First-principles data

Al3PSb2(100) slab in Imm2, 8.4 Å thick film
functional: HSE06@PBE
conduction band minimum below the vacuum level: 3.97 eV

CuGaSSe(010) slab in Cc, 7.8 Å thick film
functional: LDA
conduction band minimum below the vacuum level: 4.30 eV

gallium aluminum oxide (GaAlO3) in R-3, (0001) face, 17.7 Å thick film
functional: BLYP
conduction band minimum below the vacuum level: 2.57 eV

sodium gallium oxide (NaGaO2), 2D sheet
functional: PW91
remark: doubtful
conduction band minimum below the vacuum level: 1.29 eV

antifluorite K2S(111) slab, 8.3 Å thick film
functional: LDA
conduction band minimum below the vacuum level: 1.36 eV

tetragonal perovskite SrHfO3(100) slab, 11.6 Å thick film
functional: GGA-PBEsol
conduction band minimum below the vacuum level: 2.23 eV

potassium titanium fluoride (K2TiF6) in P-3m1, (10-10) face, 14.8 Å thick film
functional: r2SCAN+D3(BJ)-ATM
conduction band minimum below the vacuum level: 2.41 eV

K4HfCS6(010) slab in Imm2, 17.0 Å thick film
functional: rSCAN
conduction band minimum below the vacuum level: 2.90 eV

PbSe in Cmcm, sheet, 1 layer
functional: HSE06@PBE
conduction band minimum below the vacuum level: 3.06 eV
experimental value: PbSe (Fm-3m): electron affinity 4.2 eV

In4AlAs2Sb3(11-20) slab in R3m, 6.8 Å thick film
functional: r²SCAN
conduction band minimum below the vacuum level: 4.47 eV

indium telluride (InTe) in R3m, 2D sheet, 3 layers thick
functional: GGA-PBE
remark: doubtful
conduction band minimum below the vacuum level: 4.10 eV

LiBSe2(11-20) slab in P3m1, 5.3 Å thick film
functional: PBE+D3(BJ)
conduction band minimum below the vacuum level: 4.01 eV

gallium aluminum phosphide (GaAlP2) in R3m, (11-20) face, 7.7 Å thick film
functional: GGA-PBE
conduction band minimum below the vacuum level: 4.27 eV

sodium bismuth sulfide (NaBiS2) in Fdd2, (010) face, 8.7 Å thick film
functional: GGA-PBE
conduction band minimum below the vacuum level: 3.83 eV

Si3N4, (0001) slab, about 7 Å thick, with antimony in place of the outermost nitrogen
functional: r²SCAN
conduction band minimum below the vacuum level: 3.67 eV

scandium indium nitride (Sc4InN5) in I4/mmm, (110) face, 9.1 Å thick film
functional: revPBE
conduction band minimum below the vacuum level: 2.61 eV